Simulation summary

cobalt grain boundary diffusion in fcc copper at the Σ9 (221)[1-10] symmetric tilt GB / PBEsol (remark: the same calculation in r2SCAN missed its lab check) / migration barrier of the Co_Cu–V_Cu complex in the [1-10] direction 0.28 eV / migration barrier of the Co_Cu–V_Cu complex in the [11-4] direction 0.28 eV / energy barrier for Co interstitial or interstitialcy migration along [1-10] 0.58 eV / energy barrier for Co interstitial or interstitialcy migration along [11-4] 0.58 eV